DFT results

## (100) YZnNiGe2 surface [I-4m2], t_film = 4.0 Å
HISS results
remark: doubtful
electronic density of states near the Fermi level (within about 0.2 eV): 0.169 states/eV per atom

## Sn2SiGeO8 [C2]
DFT (PBEsol) results
relative permittivity εr (electronic contribution, averaged over directions): 3.120
directionally averaged long-wavelength refractive index: 1.766

## Zr3NiCu2Al3 [P31m], Fe dopant on a Cu site (Fe_Cu), substitution level 1/6
DFT-LDA results
electronic density of states near the Fermi level (within about 0.4 eV): 0.640 states/eV per atom

## IrCo2Al [P4/mmm], (110) surface, 9.2 Å film
r²SCAN+rVV10 results
net magnetic moment μ: 1.0 μB per atom

## Ni4Au3In3 [P2/m]
HSE06 hybrid DFT results
electronic density of states near the Fermi level (within about 0.4 eV): 0.397 states/eV per atom

## HfTiTaPd [P4mm], W dopant on a Ti site (W_Ti), substitution level 1/8
r²SCAN+D3(BJ)-ATM results
electronic density of states near the Fermi level (within about 0.4 eV): 0.847 states/eV per atom

## Sr4Cu4Sb3As [I4mm]
SevenNet-l3i5 (machine-learned potential) results
V/N: 26 Å³/atom

## Pb4SeTe3 [Pm], Sn dopant on a Pb site (Sn_Pb) (site 3 of 4), substitution level 1/16
HSE06 hybrid DFT results
substitutional energy: 0.4 eV

## Hf5TiRh8In2 [P2/m]
DFT (PBEsol) results
formation energy: -0.8 eV per atom

## YZnIn2 [P4/mmm], La dopant on an Y site (La_Y), substitution level 1/8
HSE06 hybrid DFT results
electronic density of states near the Fermi level (within about 0.4 eV): 0.309 states/eV per atom

## Hf2Ti6C5 [Cm], neutral C vacancy (site 1 of 4), 26-atom cell
r2SCAN meta-GGA results
mean outward relaxation of the nearest neighbours around the defect: 0.053 Å
largest host-atom relaxation distance: 0.087 Å

## (010) TiWNi2Si2 surface [P21/m], t_film = 7.2 Å
HISS results
WF: 4.7 eV

## LuPO4 (lutetium phosphate) [I41/a], (001)-oriented surface, t_film = 5.5 Å
HISS results
E_vac − E_CBM: 1.8 eV

## Ni2ZrGe2 [P4/nmm]
r²SCAN+rVV10 results
electronic density of states near the Fermi level (within about 0.2 eV): 0.454 states/eV per atom

## (100) YBO2Se surface [Cmc21], t_film = 5.6 Å
vdW-DF results
E_vac − E_CBM: 2.2 eV

## Ba3MoWO9 [R3c]
DFT (PBEsol) results
energy relative to the composition-weighted average of Ba3W2O9 and Ba3Mo2O9 in their R-3c forms: -1.025 meV per atom
harmonic mean of the directional hole effective masses: 4.616 m₀

## FeCo2Ga [Fm-3m], Ag substituting for Co, 1 in 16
r2SCAN meta-GGA results
cell length a: 5.723 Å
doped-site bond distance d_avg, averaged over the 8 nearest neighbours: 2.579 Å
change in cell volume per atom: 2.773 %

## (110) Sc3VRu4 surface [P4/mmm], t_film = 10.9 Å
r2SCAN meta-GGA results
electronic density of states near the Fermi level (within about 0.2 eV): 0.571 states/eV per atom

## SrGeOSe2 [P212121]
DFT (PBEsol) results
V/N: 24 Å³/atom

## Ca4MgAg [P4/mmm]
DFT (PBEsol) results
single-crystal elastic constant C33: 34.37 GPa
single-crystal elastic constant C44: 18.05 GPa
Voigt-Reuss-Hill Poisson ratio ν_VRH: 0.278

## AgBiSF2 [Cmcm], (100) surface, 3.8 Å film
HSE06 hybrid DFT results
mean NN distance: 2.250 Å
slab thickness between the outermost nuclei: 2.954 Å
smallest interatomic separation: 2.161 Å

## CuSiO3 (copper metasilicate) [Pmma], Nb dopant on a Si site (Nb_Si), Nb doping level: 25%
optB88-vdW+U results
remark: not the ground state
cell spin magnetic moment: 3 μ_B
largest local spin magnetic moment μ_spin: 0.539 μ_B

## YPt3As [I4mm], Au substituting for Pt (8-fold site), 1 in 15
HSE06 hybrid DFT results
electronic density of states near the Fermi level (within about 0.4 eV): 0.349 states/eV per atom

## VMn2Se3 [Pm], neutral interstitial Mn (Mn_i), calculated in a cell of 24 atoms
BEEF-vdW results
remark: doubtful: the moment doesn't fit the electron count, so bands are partly filled on this k-mesh
calculated energy gap between occupied and unoccupied states: 0.000 eV

## SnSi7C8 [C2], neutral Si vacancy (V_Si) (site 4 of 4), calculated in a cell of 48 atoms
r2SCAN meta-GGA results
mean outward relaxation of the nearest neighbours around the defect: 0.207 Å
largest host-atom relaxation distance: 0.226 Å

## GeSiS3 [P21/c]
DFT-LDA results
remark: doubtful: it includes the strain energy of another functional's geometry
formation energy: -0.6 eV per atom

## ScPtGa [P-62m]
PET-OMat-S (machine-learned potential) results
single-crystal elastic constant C44: 62.32 GPa
Voigt-Reuss-Hill Poisson ratio ν_VRH: 0.315

## CrZr2TaC4 [Cmmm]
HSE06 hybrid DFT results
electronic density of states near the Fermi level (within about 0.4 eV): 0.134 states/eV per atom
electron spin polarization in an energy window around EF: 21.28 %
largest local spin magnetic moment μ_spin: 2.687 μ_B

## (010) Zr5CN4 surface [Immm], t_film = 6.9 Å
PET-OMAD-S (machine-learned potential) results
surface energy: 1.5 J m-2

## TaMo [C2/m]
HISS results
electronic density of states near the Fermi level (within about 0.2 eV): 0.509 states/eV per atom

## RbMgMnCl6 [C2], (100) surface, 13.0 Å film
MS1 results
largest local spin magnetic moment μ_spin: 3.779 μ_B

## Zr3Se2 [I4/mmm], (100) surface, 5.5 Å film
r2SCAN meta-GGA results
remark: doubtful
electronic density of states near the Fermi level (within about 0.2 eV): 0.714 states/eV per atom